DFT results

Ti5TaC5 in P-1, neutral Ti vacancy (site 2 of 3), 33-atom cell by DFT (r2SCAN) -> mean outward displacement of first-shell atoms from the defect site 0.069 Å, maximum change in position of a host atom 0.101 Å